Computed values

Formula, Symmetry, Case, Theory, Remark, Result
(100)-oriented tetragonal Sn2ZnY surface, P4/nmm, 4.3 Å thin film, HSEsol, -, calculated band gap 0.00 eV
triclinic Zn11HfMg, P-1, "substitutional Ga on the Zn site (Ga_Zn) (next to 10 Zn), 1 in every 22 substituted", r2SCAN, -, substitution energy 0.34 eV
(010)-oriented monoclinic BiMnCa2O6 surface, C2/m, 5.6 Å thin film, HSE06, not the ground state, magnetic moment 0.20 μB/atom
Al2AsSb, R-3m, "neutral Al vacancy, 28-atom cell, from the pure elements", PBEsol, -, formation energy 0.57 eV
InGaSSe, C2/m, "neutral O interstitial, 24-atom cell", r2SCAN+D3(BJ), -, largest shift of a host atom 0.333 Å
rhombohedral Sn12AuPd6, R-3, "neutral Au self-interstitial (Au_i), supercell of 38 atoms", r2SCAN, -, largest shift of a host atom 2.624 Å
monoclinic Pb4Na2Rb2Sb3As, Cm, -, HSE06, doubtful, electron effective mass 0.22 m_e
(100)-oriented tetragonal SnCs2Cl2I2 surface, I4/mmm, 8.3 Å thin film, PBEsol, -, ionization potential 4.78 eV
tetragonal CuPd7P2, I4/mmm, -, LDA, doubtful: it includes the strain energy of another functional's geometry, formation energy -0.34 eV/atom
triclinic Al9Cu2Pt4, P-1, "neutral Cu on the Pt site (Cu_Pt) (next to 8 Al, 1 Cu and 2 Pt), supercell of 30 atoms", OFR2, -, density of states within about 0.4 eV of the Fermi level 0.216 states/eV per atom
Nb3W4Mo, P4mm, "(110) surface, 4.5 Å film", r2SCAN, -, surface energy 2.95 J/m2
SnZrTe3S, -, isolated sheet, r2SCAN, -, mean distance to the nearest neighbour 2.726 Å; height between the outermost atoms 3.402 Å; lattice constant a 3.911 Å; lattice constant b 7.288 Å; mean distance from Te to its 3 nearest neighbours 2.945 Å; mean distance from S to its 3 nearest neighbours 2.785 Å
(010)-oriented monoclinic Al2GaN3 surface, Cc, 9.4 Å thin film, PBEsol, -, electron affinity 3.47 eV
IrPd7, Fm-3m, "neutral Ir-on-Pd antisite (next to 12 Pd), 32-atom cell, Ir-rich", MACE-MPA-0 (machine-learned potential), -, formation energy 0.67 eV
BaOsFeO6, P312, "(11-20) surface, 10.2 Å film", r2SCAN, -, electron affinity 4.96 eV
cubic PtNi3Rh4Ge4, P-43m, -, PBEsol, -, density of states within about 0.4 eV of the Fermi level 0.461 states/eV per atom; shear modulus (Hill average) 58.76 GPa; Young's modulus (Hill average) 160.1 GPa; highest zone-centre vibration of the computed cell 299.5 cm⁻¹; energy of mixing from RhPtGe and RhNiGe in the F-43m structure 10.62 meV/atom; Poisson's ratio (Hill average) 0.362